Calculated properties

Task: estimate the WC result for a nanosheet of MoSe4W.
Answer: electron affinity 5.1 eV

Q: What does GGA-PBE give for α′-CoFe (remark: without LO-TO splitting)?
A: The highest zone-center phonon frequency is 248 cm-1.

Task: estimate the GGA-PBEsol result for delafossite PdCoO2 (space group R-3m) (remark: doubtful).
Answer: density of states within about 0.2 eV of the Fermi level 0.164 states/eV per atom

Task: estimate the r²SCAN result for Al2As3In (space group P3m1) (biaxially strained by -3% in the (0001) plane, cell otherwise fixed).
Answer: calculated smallest direct gap 1.559 eV